DFT results

DFT (r2SCAN) predicts that intermetallic TiNbWRu (Pmmm) has a lattice constant a of 3.148 Å, a lattice constant b of 4.432 Å and a lattice constant c of 4.506 Å. DFT (r2SCAN) gives P substituting for N (site 1 of 2) in Sc2Hf3NbN6 (C2/m) (1 in 18) a lattice constant a of 5.573 Å, a lattice constant b of 9.646 Å, a lattice constant c of 5.548 Å, a mean distance from the doped site to its 6 nearest neighbours of 2.410 Å and a change in volume per atom of 3.123 %. DFT (r2SCAN) predicts that Ti4Pt3NiGe4 (R3m) has a lattice constant a of 4.152 Å and a lattice constant c of 40.72 Å. hybrid DFT (HSE06) gives ordered PbTe$_{0.5}$Se$_{0.5}$ (Pmmm) a lattice constant a of 4.473 Å, a lattice constant b of 6.382 Å, a lattice constant c of 13.45 Å, a density of 8.056 g/cm³, a mean distance to the nearest neighbour of 3.127 Å and a mean distance from Se to its 6 nearest neighbours of 3.128 Å.